DFT results

Within r2SCAN, lutetium nickel boride (Lu2Ni3B6) (Cmmm, #65) is found to have a stiffness matrix element C11 of 378 GPa, a stiffness matrix element C12 of 124 GPa, a stiffness matrix element C13 of 110 GPa, a stiffness matrix element C22 of 443 GPa, a stiffness matrix element C23 of 93.7 GPa and a stiffness matrix element C33 of 373 GPa.

Within r2SCAN, intermetallic Ca3RhSn (Fmmm, #69) is found to have a stiffness matrix element C11 of 111 GPa, a stiffness matrix element C12 of 19.9 GPa, a stiffness matrix element C13 of 21.4 GPa, a stiffness matrix element C22 of 72.5 GPa, a stiffness matrix element C23 of 26.7 GPa and a stiffness matrix element C33 of 83.5 GPa.

PdPtGe2 (P21/m) was studied in r2SCAN, where its stiffness matrix element C46 equals -2.0 GPa.

intermetallic La4Co4Ga (C2/m, #12) was studied in r2SCAN, where its stiffness matrix element C44 equals 9.6 GPa, its stiffness matrix element C55 equals 17.1 GPa, its stiffness matrix element C66 equals 16.6 GPa, its stiffness matrix element C15 equals -6.9 GPa, its stiffness matrix element C25 equals -1.5 GPa and its stiffness matrix element C35 equals -9.1 GPa.

alpha-MnC2O4·2H2O was studied in r2SCAN+U+rVV10, where its stiffness matrix element C46 equals -1.7 GPa.

magnesium nickel oxide (MgNi2O3) (Immm, #71) was studied in r2SCAN+U, where its stiffness matrix element C44 equals 109 GPa, its stiffness matrix element C55 equals 125 GPa and its stiffness matrix element C66 equals 112 GPa.

alpha-silver metavanadate was studied in r2SCAN, where its stiffness matrix element C44 equals 8.0 GPa, its stiffness matrix element C55 equals 11.8 GPa, its stiffness matrix element C66 equals 11.7 GPa, its stiffness matrix element C15 equals 4.8 GPa, its stiffness matrix element C25 equals 4.1 GPa and its stiffness matrix element C35 equals 10.1 GPa.

barium zirconium tin oxide (Ba3ZrSn2O9) (P-3m1, #164) was studied in r2SCAN, where its stiffness matrix element C11 equals 294 GPa, its stiffness matrix element C12 equals 93.4 GPa, its stiffness matrix element C13 equals 94.8 GPa, its stiffness matrix element C33 equals 292 GPa, its stiffness matrix element C44 equals 102 GPa and its stiffness matrix element C14 equals -1.9 GPa.

Within r2SCAN+rVV10, C2H12FeN10O6 (P-1, #2) is found to have a stiffness matrix element C24 of 1.1 GPa, a stiffness matrix element C25 of -1.4 GPa, a stiffness matrix element C26 of -8.7 GPa, a stiffness matrix element C34 of -6.2 GPa, a stiffness matrix element C35 of -5.6 GPa and a stiffness matrix element C36 of -7.8 GPa.

Within r2SCAN+rVV10, C7H11N3O2S (P-1, #2) is found to have a stiffness matrix element C44 of 3.3 GPa, a stiffness matrix element C55 of 15.1 GPa, a stiffness matrix element C66 of 1.7 GPa, a stiffness matrix element C14 of -0.5 GPa, a stiffness matrix element C15 of 2.8 GPa and a stiffness matrix element C16 of -0.1 GPa.

Within r2SCAN, intermetallic WMoIrPt (Pmmm, #47) is found to have a stiffness matrix element C44 of 217 GPa, a stiffness matrix element C55 of 224 GPa and a stiffness matrix element C66 of 309 GPa.

strontium silver bismuth arsenide (Sr2Ag2BiAs) (P-6m2, #187) was studied in r2SCAN+rVV10, where its stiffness matrix element C11 equals 112 GPa, its stiffness matrix element C12 equals 49.4 GPa, its stiffness matrix element C13 equals 22.0 GPa, its stiffness matrix element C33 equals 58.6 GPa and its stiffness matrix element C44 equals 25.5 GPa.

Within r2SCAN+rVV10, manganese chromium telluride (MnCrTe4) (P2/m, #10) is found to have a stiffness matrix element C44 of 23.6 GPa, a stiffness matrix element C55 of 12.1 GPa, a stiffness matrix element C66 of 11.6 GPa, a stiffness matrix element C15 of 0.7 GPa, a stiffness matrix element C25 of -7.9 GPa and a stiffness matrix element C35 of 8.6 GPa.

VNiRhPt (I-4m2) was studied in r2SCAN, where its stiffness matrix element C11 equals 354 GPa, its stiffness matrix element C12 equals 201 GPa, its stiffness matrix element C13 equals 186 GPa, its stiffness matrix element C33 equals 364 GPa, its stiffness matrix element C44 equals 147 GPa and its stiffness matrix element C66 equals 195 GPa.

Within r2SCAN, strontium calcium sulfide (SrCa3S4) (Cmmm, #65) is found to have a stiffness matrix element C44 of 33.3 GPa, a stiffness matrix element C55 of 54.0 GPa and a stiffness matrix element C66 of 33.6 GPa.

Within r2SCAN, intermetallic Ag4Zn2Al3 (C2/m, #12) is found to have a stiffness matrix element C44 of 19.7 GPa, a stiffness matrix element C55 of 40.5 GPa, a stiffness matrix element C66 of 34.3 GPa, a stiffness matrix element C15 of 4.8 GPa, a stiffness matrix element C25 of -5.4 GPa and a stiffness matrix element C35 of 2.9 GPa.

Within r2SCAN, CsCa(N3)3·H2O (P-1, #2) is found to have a stiffness matrix element C45 of -1.1 GPa, a stiffness matrix element C46 of -1.3 GPa and a stiffness matrix element C56 of 1.5 GPa.

Within r2SCAN, bismuth titanium tantalum oxide (BiTi2TaO8) (C2/m, #12) is found to have a stiffness matrix element C44 of 107 GPa, a stiffness matrix element C55 of 53.4 GPa, a stiffness matrix element C66 of 42.9 GPa, a stiffness matrix element C15 of 30.6 GPa, a stiffness matrix element C25 of -31.2 GPa and a stiffness matrix element C35 of -3.6 GPa.

C11H12N4 (P-1) was studied in r2SCAN+rVV10, where its stiffness matrix element C24 equals -0.9 GPa, its stiffness matrix element C25 equals 0.0 GPa, its stiffness matrix element C26 equals -7.8 GPa, its stiffness matrix element C34 equals -6.3 GPa, its stiffness matrix element C35 equals -2.1 GPa and its stiffness matrix element C36 equals -0.4 GPa.

Within r2SCAN, intermetallic Ca2LaAu3 (Cmmm, #65) is found to have a stiffness matrix element C11 of 92.8 GPa, a stiffness matrix element C12 of 45.3 GPa, a stiffness matrix element C13 of 48.0 GPa, a stiffness matrix element C22 of 93.1 GPa, a stiffness matrix element C23 of 45.9 GPa and a stiffness matrix element C33 of 87.8 GPa.

Within r2SCAN, Zr6C5 (C2/c) is found to have a stiffness matrix element C44 of 150 GPa, a stiffness matrix element C55 of 149 GPa, a stiffness matrix element C66 of 147 GPa, a stiffness matrix element C15 of 10.1 GPa, a stiffness matrix element C25 of -7.7 GPa and a stiffness matrix element C35 of 0.3 GPa.

Cu3(PO4)2 (copper phosphate) (R3, #146) was studied in r2SCAN, where its stiffness matrix element C11 equals 109 GPa, its stiffness matrix element C12 equals 49.3 GPa, its stiffness matrix element C13 equals 40.4 GPa, its stiffness matrix element C33 equals 99.0 GPa, its stiffness matrix element C44 equals 40.0 GPa and its stiffness matrix element C14 equals -5.8 GPa.

Within r2SCAN, intermetallic MgCu2Ga4 (C2/m, #12) (remark: elastically unstable) is found to have a stiffness matrix element C11 of 134 GPa, a stiffness matrix element C12 of 56.3 GPa, a stiffness matrix element C13 of 69.5 GPa, a stiffness matrix element C22 of 112 GPa, a stiffness matrix element C23 of 64.2 GPa and a stiffness matrix element C33 of 97.3 GPa.

Within r2SCAN+rVV10, C12H12N4NiO4 (Fddd, #70) is found to have a stiffness matrix element C44 of 3.5 GPa, a stiffness matrix element C55 of 1.2 GPa and a stiffness matrix element C66 of 1.0 GPa.